Simulation summary

compound & space group & system & functional & remark & result \\
\hline
V$_2$N & P$\bar{3}$1m, trigonal & Ag diffusion by exchange with a vacancy, substitutional on the V site, paired with a V vacancy, chemical potentials limited by the elemental phases or spontaneous vacancy formation, competing compounds neglected & RPBE on r²SCAN geometries & the same calculation in r2SCAN missed its lab check; diffusion in real samples may be far faster & E$_a$ for diffusion, equilibrium c$_v$, V-rich 4.73 eV; E$_a$ for diffusion, equilibrium c$_v$, N-rich 3.46 eV \\
Ni$_2$Si & Pnma, orthorhombic & W diffusion by exchange with a vacancy, Ni-site species + V_Ni pair, cell setting b < a < c, chemical-potential range cut off by elemental precipitation or spontaneous vacancies, stability against other compounds not imposed & DFT (r2SCAN) & this method missed its lab check; diffusion in real samples may be far faster & E$_a$ for diffusion, equilibrium c$_v$, Ni-rich 2.81 eV; E$_a$ for diffusion, equilibrium c$_v$, Si-rich 2.02 eV \\
TiB2 & P6/mmm & Bi migration by the vacancy mechanism, on Ti's site, paired with a vacancy of Ti, rich limits set by the pure elements or spontaneous vacancies, ignoring other compounds & PBEsol on r²SCAN geometries & the same calculation in r2SCAN missed its lab check; may not be converged with the cell's size; an upper bound; diffusion in real samples may be far faster & E$_a$ for diffusion, equilibrium c$_v$, Ti-rich 10.52 eV; E$_a$ for diffusion, equilibrium c$_v$, B-rich 7.13 eV \\
TiN & Fm$\bar{3}$m, cubic & Ca diffusion by exchange with a vacancy, substitutional on the Ti site, paired with a Ti vacancy, chemical potentials limited by the elemental phases or spontaneous vacancy formation, competing compounds neglected & PBEsol on r²SCAN geometries & the same calculation in r2SCAN missed its lab check; diffusion in real samples may be far faster & E$_a$ for diffusion, equilibrium c$_v$, Ti-rich 6.38 eV; E$_a$ for diffusion, equilibrium c$_v$, N-rich 3.84 eV \\
Al$_3$Ni$_2$ & P$\bar{3}$m1, trigonal & Sb diffusion by exchange with a vacancy, Sb on an Ni site next to an Ni vacancy, the lowest-energy complex having Sb shifted to Al's site, μ limits set by elemental references or spontaneous vacancies, other phases excluded & RPBE on r²SCAN geometries & the same calculation in r2SCAN missed its lab check; may not be converged with the cell's size; an upper bound; diffusion in real samples may be far faster & E$_a$ for diffusion, equilibrium c$_v$, Ni-rich 2.96 eV; E$_a$ for diffusion, equilibrium c$_v$, Al-rich 1.47 eV \\
AlTi$_2$C & P6$_3$/mmc, hexagonal & Li diffusion by exchange with a vacancy, occupying the Al lattice site, associated with a missing Al atom & optB86b-vdW on r²SCAN geometries & the same calculation in r2SCAN missed its lab check; a structure wasn't relaxed in its final electronic state; diffusion in real samples may be far faster & E$_a$ for diffusion, equilibrium c$_v$, vs. bulk Al 3.75 eV \\
Al$_2$Cu & I4/mcm, tetragonal & Ca diffusion by exchange with a vacancy, substitutional on the Al site, paired with an Al vacancy, chemical potentials limited by the elemental phases or spontaneous vacancy formation, competing compounds neglected & DFT (r2SCAN) & this method missed its lab check; an upper bound; diffusion in real samples may be far faster & E$_a$ for diffusion, equilibrium c$_v$, Cu-rich 1.68 eV; E$_a$ for diffusion, equilibrium c$_v$, Al-rich 1.92 eV \\
Hf & P6$_3$/mmc, hexagonal & vanadium diffusion by exchange with a vacancy, occupying the Hf lattice site, associated with a missing Hf atom & DFT (r2SCAN) & this method missed its lab check on differences between solutes & diffusion activation energy at the equilibrium vacancy concentration 3.20 eV; diffusion activation energy at constant vacancy concentration 0.68 eV \\